First-principles data

crystal & symmetry & system & theory & remark & result \\
\hline
MoTc4Si3 & I4/mcm & - & r2SCAN & - & ρ 8.83 g cm⁻³; energy above the convex hull of competing phases 20 meV/atom; atomisation energy per atom 6.01 eV atom⁻¹; D(EF) 0.77 per eV per atom \\
HgS2 & Pnnm & - & r2SCAN & - & net spin moment 0.00 μB/atom \\
FePt2TaO8 & Immm & temperature: 300, mass of: Ta, mass: 121.8 & Boltzmann equation in the hybrid HSE06, with Ta's mass set to 121.8 & without scattering by spins, k-mesh untested & lattice thermal conductivity along the b axis at 300 K from the Boltzmann transport equation in HSE06 with the atomic mass of one element changed 22.52 W/(m K); c-axis κL at 300 K (HSE06, phonon BTE, one element's mass modified) 40.86 W/(m K) \\
Ti4C3 & C2/m & start: r²SCAN & G₀W₀@r2SCAN & - & G0W0 electron lifetime at 2 eV 6.2 fs; G0W0 electron inelastic scattering length at 2 eV 1.6 nm; G0W0 quasiparticle lifetime of holes 2 eV below the Fermi level 10.6 fs; inelastic mean free path (IMFP) of 2 eV holes from G₀W₀ 2.7 nm; G0W0 electron inelastic scattering length at 5 eV 0.3 nm \\